Q: What does GGA-PBE give for Ta3NiAl2B (Fd-3m)?
A: The magnetic moment is 0.00 Bohr magnetons per atom.